Calculated properties

Crystal	Space group	Case	Theory	Remark	Result
anatase (TiO2)	-	Al_Ti-Y_Ti pair, charge 0, atom: Al with 6 O at 1.80 to 2.02 Å, part of the defect	HSE06 ΔSCF on r2SCAN geometries	such values missed their lab check, which had only other elements	Al 2p XPS chemical shift vs. Al on the Ti site (q = -1) 0.40 eV
Hf1 O4 Si1	I4_1/amd	Al_Si-Ti_Hf pair, charge -1, atom: Al with 4 O at 1.72 to 1.75 Å, part of the defect	PBEsol ΔSCF on r2SCAN geometries	such values missed their lab check, which had only other elements	Al 2p XPS chemical shift vs. Al on the Si site (q = -1) 0.17 eV
amorphous Al2O3/amorphous In3GaZn2O8 heterostructure	-	Al atom (bonded to 1 F at 1.73 Å and 3 O at 1.77 to 1.80 Å; bonded to the added F; 1.3 Å into the amorphous Al2O3 from the interface) at an O vacancy with added H and F (charge +2; 1.5 Å into the amorphous Al2O3 from the interface) in a stack	r2SCAN ΔSCF on HSE06 geometries	atoms' shifts narrowly missed their lab check; one small model of the interface; includes a wider rearrangement of the stack; the frozen core made Al's shifts 12% off in test molecules	Al 2p binding energy shift relative to the average inside the defect-free amorphous Al2O3 1.22 eV
amorphous Al2O3/amorphous InGaZnO4 heterostructure	-	Al atom (bonded to 4 O at 1.73 to 1.82 Å; 3.0 Å from the defect's centre; 5.4 Å into the amorphous Al2O3 from the interface) at In on Al's site (charge 0; 5.1 Å into the amorphous Al2O3 from the interface) in a stack	PBEsol ΔSCF on HSE06 geometries	atoms' shifts narrowly missed their lab check; one small model of the interface; the frozen core made Al's shifts 12% off in test molecules	Al 2p CLS vs. the same atom with the defect absent 0.35 eV; initial-state part of the defect-induced Al 2p BE shift (same atom, with vs. without the defect) 0.40 eV; final-state component of the Al 2p CLS vs. the same atom in the defect-free cell -0.05 eV
amorphous HfO2/amorphous Al2O3 heterostructure	-	Al atom (bonded to 3 O at 1.84 to 1.85 Å; 1.8 Å from the defect's centre; at the interface) at an O vacancy (charge 0; 0.5 Å into the amorphous HfO2 from the interface) in a stack	PBEsol ΔSCF on HSE06 geometries	atoms' shifts narrowly missed their lab check; one small model of the interface; the frozen core made Al's shifts 12% off in test molecules	Al 2p binding energy shift relative to the average inside the defect-free amorphous Al2O3 -0.65 eV; Al 2p ΔBE (initial-state part, ref. mean BE inside a-Al2O3 without the defect) 0.23 eV; Al 2p final-state shift, referenced to the mean peak position in the interior of the pristine amorphous Al2O3 -0.88 eV
monoclinic ZrO2	P2_1/c	Al_Zr-Ge_Zr pair, charge -3, atom: Al with 6 O at 1.86 to 2.07 Å, part of the defect	r2SCAN ΔSCF	such values missed their lab check, which had only other elements	Al 2p XPS chemical shift vs. Al on the Zr site (q = -1) -0.39 eV; Al 2p BE shift due to initial-state effects, relative to the Al-on-Zr defect at q = -1 -0.38 eV; final-state screening term in ΔEB(Al 2p) relative to Al_Zr(q = -1) -0.01 eV
Ti3AlC(001)/a-HfO2/Ti3AlC(001) stack	-	Al atom (bonded to 8 Ti at 2.69 to 3.12 Å, 1 Hf at 2.79 Å and 1 La at 3.18 Å; bonded to the added La; in the electrode's outer plane) at La on Hf's site (2.7 Å into the amorphous HfO2 from the electrode's outer plane) in a stack	r2SCAN ΔSCF	atoms' shifts narrowly missed their lab check; one small model of the interface; the stack's own moments are left out; the frozen core made Al's shifts 12% off in test molecules	Al 2p CLS vs. the same atom with the defect absent -0.07 eV
pseudomorphic Al0.25Ga0.75N on GaN(0001)	-	Al atom (bonded to 3 N at 1.85 Å; 2.1 Å from the defect's centre; 1.4 Å into the Al0.25Ga0.75N from the interface at the Ga face (0001) of GaN) at an N vacancy (charge +1; 3.5 Å into the Al0.25Ga0.75N from the interface at the Ga face (0001) of GaN) in a stack	PBEsol ΔSCF on HSE06 geometries	atoms' shifts narrowly missed their lab check; one small model of the interface; the alloy is an ordered stand-in; the frozen core made Al's shifts 12% off in test molecules	Al 2p core-level shift (CLS) from the mean binding energy inside the Al0.25Ga0.75N in the absence of the defect 0.81 eV; initial-state (IS) core-level shift ΔEIS of Al 2p, with the mean binding energy inside the defect-free Al0.25Ga0.75N taken as zero 1.15 eV; screening part of ΔBE(Al 2p) vs. avg. BE inside defect-free Al0.25Ga0.75N -0.34 eV